HSE06 hybrid DFT run on orthorhombic perovskite BaO3Ti, +4.5% uniaxial strain along [100] finished: calculated minimum direct band gap = 3.856 eV [experiment: unstrained BaO3Ti (tetragonal, P4mm): smallest direct gap 3.05 eV (single crystal, 298 K, from k^2 extrapolation, optical absorption edge)]
DFT (PBE) run on C7Co2Ni2V3 [Cmcm, orthorhombic] finished: ΔHf = 0.44 eV per atom
DFT (PBEsol) run on GaInS6Y2 [P-6m2, hexagonal], at 16 GPa finished: cell length a = 4.023 Å, c = 14.23 Å, mass per unit volume = 4.618 g/cm3, mean NN distance = 2.383 Å, mean first-shell distance at the S site = 2.445 Å
DFT (PBEsol) run on K2AgGaH6 [Fm-3m], at 3 GPa finished: density of states within about 0.2 eV of the Fermi energy = 0.096 states/eV per atom